Computed values

| crystal | space group | case | theory | remark | result |
|---|---|---|---|---|---|
| GaAlCu$_2$Cl$_8$ | C2 | - | PET-OMat-S (machine-learned potential) | - | Voigt–Reuss–Hill shear modulus 5.21 GPa; Hill-averaged Young's modulus 12.25 GPa; highest zone-center phonon frequency of the computed cell 471.7 1/cm; E$_{mix}$ (ref. CuGaCl$_4$ and CuAlCl$_4$, both I$\bar{4}$) 0.004 meV per atom; ν$_H$ 0.175; longitudinal acoustic velocity (polycrystalline average) 2.282 km s⁻¹ |
| MoSnPt2Se8 | P2/m | - | optB88-vdW | - | cell volume per atom 23.3 Å³ per atom |
| AgV4GaC2 | P-6m2 | - | DFT-PBEsol | - | lowest ω$_{opt}$(Γ) (< 0 if imaginary) 81.83 1/cm; phonon-limited basal-plane resistivity at 300 K 17.40 micro-ohm cm; phonon-limited electrical resistivity ρ$_c$ at 300 K 46.07 micro-ohm cm; dimensionless electron–phonon coupling λ$_{el}$-ph 0.223; electron mean free path at 300 K 7.837 nm |
| CdMgB$_4$C$_4$ | P2/m | - | DD-r2SCANH | - | calculated band gap E$_g$ 1.50 eV |
| VPbAsO$_6$ | P312 | - | DFT-HSE06 | - | cell volume per atom 12.7 Å³ per atom |
| CaAgRhH6 | F-43m | - | PET-OMAD-S (machine-learned potential) | - | B$_0$ 64 GPa |
| Be$_4$K$_4$AsP$_3$ | Imm2 | - | DFT-PBEsol | - | hole effective mass (harmonic mean over directions) 0.390 m_e; Voigt–Reuss–Hill shear modulus 35.58 GPa; Hill-averaged Young's modulus 85.10 GPa; ν$_H$ 0.196; longitudinal acoustic velocity (polycrystalline average) 6.262 km s⁻¹ |
| AlGa$_2$P$_3$ | I$\bar{4}$m2 | at 6 GPa | M08-HX | - | calculated band gap E$_g$ 3.94 eV |
| Pt3ZrS5Te3 | P3m1 | - | rVV10 | without LO-TO splitting | top zone-centre optical mode 298 1/cm |
| AlGa3P3As | R3m | - | DFT-r2SCAN | - | calculated E$_g$^dir 1.871 eV |
| CaIrSn | P4/nmm | - | PET-OMAD-S (machine-learned potential) | - | lowest ω$_{opt}$(Γ) (< 0 if imaginary) 84.42 1/cm |
| Sn$_2$CuNi | P$\bar{3}$m1 | - | HISS | - | calculated band gap E$_g$ 0.00 eV |